Computed values

crystal & system & functional & remark & thermochemical threshold energy at 0 K [eV] \\
\hline
gas-phase dissociative ionization e⁻ + C2F5CH=CH2 → CH2CHCF2 + CF3⁺ + 2 e⁻ & parent molecule: 3,3,4,4,4-pentafluoro-1-butene & CCSD(T)//ωB97X-D3(BJ) & - & 12.72 \\
gas-phase dissociative ionization e⁻ + GaCl2(iPr-amd) → GaCl2⁺ + iPr-amd + 2 e⁻ & iPr-amd: N,N'-diisopropylacetamidinato & B2GP-PLYP-D3(BJ)//ωB97X-D3(BJ) & not checked against measurements & 12.63 \\
gas-phase dissociative electron attachment e⁻ + Mo(NtBu)Cl → MoCl⁻ + NtBu & - & CCSD(T)//ωB97X-D3(BJ) & not checked against measurements; some of this molecule's thresholds have a large triples correction; a ground state's spin is unsure & 3.76 \\
gas-phase dissociative electron attachment e⁻ + Pt(OH)(hfac) → Pt(OH)⁻ + hfac & hfac: hexafluoroacetylacetonato & PBE0-D3(BJ)//ωB97X-D3(BJ) & not checked against measurements & 1.85 \\
gas-phase dissociative ionization e⁻ + Mo(CO)4(py) → Mo(CO)3(py)⁺ + CO + 2 e⁻ & py: pyridine & ωB97M-V//ωB97X-D3(BJ) & not checked against measurements; far from the other functionals & 7.99 \\
the gas-phase ion-pair formation e⁻ + MoCl3(NMe2) → MoCl3⁻ + NMe2⁺ (rearranged) + e⁻ & - & PBE0-D3(BJ)//ωB97X-D3(BJ) & not checked against measurements & 6.30 \\
gas-phase dissociative ionization e⁻ + MnCp(CO)2(PF3) → MnCp(CO)(PF3)⁺ + CO + 2 e⁻ & - & PBE0-D3(BJ)//ωB97X-D3(BJ) & not checked against measurements; the double hybrid and the other functionals disagree; a ground state's spin is unsure & 8.82 \\
the gas-phase dissociative electron attachment e⁻ + SbH(tBu)2 → SbH(tBu)⁻ + tBu & - & ωB97M-V//ωB97X-D3(BJ) & not checked against measurements & 0.80 \\
gas-phase dissociative ionization e⁻ + NEtMe2 → NMe2⁺ (rearranged) + C2H5 + 2 e⁻ & parent molecule: ethyldimethylamine & ωB97M-V//ωB97X-D3(BJ) & - & 9.01 \\
gas-phase dissociative electron attachment e⁻ + Co(CO)(NO)(thf) → Co(CO)(thf)⁻ (as loosely held pieces) + NO & thf: tetrahydrofuran & ωB97M-V//ωB97X-D3(BJ) & not checked against measurements; the double hybrid and the other functionals disagree; spin-contaminated & 2.03 \\
gas-phase CO⁺ formation via e⁻ + Mn(CF3)(CO)5 → Mn(CF3)(CO)4 + CO⁺ + 2e⁻ & - & B2GP-PLYP-D3(BJ)//ωB97X-D3(BJ) & not checked against measurements & 15.82 \\
gas-phase dissociative ionization e⁻ + GaMe2(hmds) → GaMe2 + hmds⁺ (rearranged) + 2 e⁻ & hmds: bis(trimethylsilyl)amido & r²SCAN-D4//ωB97X-D3(BJ) & not checked against measurements & 9.67 \\